DFT results

r²SCAN run on N2O3Ti3 in #8 finished: largest thickness-shear coupling k² = 0.4 %, maximum effective transverse piezoelectric coefficient e31,f = 0.55 C m⁻², maximum energy harvesting figure of merit = 1.4 GPa
r²SCAN run on Ag2SiP2 in I-42d finished: largest thickness-shear coupling k² = 0.6 %, maximum effective transverse piezoelectric coefficient e31,f = 0.28 C m⁻², maximum energy harvesting figure of merit = 0.61 GPa
r²SCAN run on Ag2BS4Sb in #31 finished: largest thickness-shear coupling k² = 10.0 %, maximum effective transverse piezoelectric coefficient e31,f = 1.17 C m⁻², maximum energy harvesting figure of merit = 3.9 GPa
r²SCAN run on Cu2HgS2Se2Si in #42 finished: largest thickness-shear coupling k² = 7.6 %, maximum effective transverse piezoelectric coefficient e31,f = 0.74 C m⁻², maximum energy harvesting figure of merit = 4.2 GPa
r²SCAN run on germanous oxide (GeO) in #19 finished: largest thickness-shear coupling k² = 4.8 %, maximum effective transverse piezoelectric coefficient e31,f = 0.53 C m⁻², maximum energy harvesting figure of merit = 2.3 GPa
r²SCAN+rVV10 and r²SCAN run on ordered Hg0.5Cd0.5Te in #8 finished: largest thickness-shear coupling k² = 0.3 %, maximum effective transverse piezoelectric coefficient e31,f = 0.11 C m⁻², maximum energy harvesting figure of merit = 0.1 GPa
r²SCAN run on ordered ZnSe0.875S0.125 in #216 finished: largest thickness-shear coupling k² = 0.0 %, maximum effective transverse piezoelectric coefficient e31,f = 0.01 C m⁻², maximum energy harvesting figure of merit = 0 GPa
r²SCAN+rVV10 and r²SCAN run on Ag2CuTaTe4 in P-42m finished: largest thickness-shear coupling k² = 1.2 %, maximum effective transverse piezoelectric coefficient e31,f = 0.13 C m⁻², maximum energy harvesting figure of merit = 0.24 GPa
r²SCAN+U and HSE06 run on HfO6ScW in #102 finished: largest thickness-shear coupling k² = 0.1 %, maximum effective transverse piezoelectric coefficient e31,f = 0.25 C m⁻², maximum energy harvesting figure of merit = 0.27 GPa
r²SCAN+rVV10 and r²SCAN run on BaAu2GeSe2S2 in C2 finished: largest thickness-shear coupling k² = 1.9 %, maximum effective transverse piezoelectric coefficient e31,f = 0.37 C m⁻², maximum energy harvesting figure of merit = 1.1 GPa
r²SCAN run on AgGaAl4S8 in P-42m finished: largest thickness-shear coupling k² = 1.1 %, maximum effective transverse piezoelectric coefficient e31,f = 0.17 C m⁻², maximum energy harvesting figure of merit = 0.5 GPa
r²SCAN run on Ba4Ta2WO12 in R3m finished: largest thickness-shear coupling k² = 0.4 %, maximum effective transverse piezoelectric coefficient e31,f = 0.34 C m⁻², maximum energy harvesting figure of merit = 0.22 GPa
r²SCAN+rVV10 and r²SCAN run on In2Se3 in Imm2 finished: largest thickness-shear coupling k² = 5.3 %, maximum effective transverse piezoelectric coefficient e31,f = 0.25 C m⁻², maximum energy harvesting figure of merit = 0.73 GPa
r²SCAN+rVV10 and r²SCAN run on HSO3F in P212121 finished: largest thickness-shear coupling k² = 0.0 %, maximum effective transverse piezoelectric coefficient e31,f = 0.01 C m⁻², maximum energy harvesting figure of merit = 0.01 GPa
r²SCAN run on Cu2La2O2SSe in #99 finished: largest thickness-shear coupling k² = 0.3 %, maximum effective transverse piezoelectric coefficient e31,f = 0.10 C m⁻², maximum energy harvesting figure of merit = 0.06 GPa
r²SCAN and PBEsol+U run on EuNa10Sn12 in #217 finished: largest thickness-shear coupling k² = 0.9 %, maximum effective transverse piezoelectric coefficient e31,f = 0.16 C m⁻², maximum energy harvesting figure of merit = 0.14 GPa